A nickel dopant on a silicon site ($\mathrm{Ni_{Si}}$) in 4H-SiC [P6$_{3}$mc] (4H polytype, charge -1, spin 3/2, on the hexagonal site of Si, about C3v symmetry, nucleus: C with 4 Si at 1.87 to 1.90 Å, 4.76 Å from the atom with the most spin, mean of 6 alike) was studied in HSE06, where its smallest-magnitude principal value of the ¹³C hyperfine tensor equals 2.09 MHz, its ¹³C hyperfine principal value A$_{2}$ (intermediate in magnitude) equals 2.14 MHz, its principal ¹³C hyperfine coupling constant of largest magnitude equals 4.64 MHz and its core-polarization contribution to the ¹³C isotropic hyperfine coupling constant equals -0.73 MHz.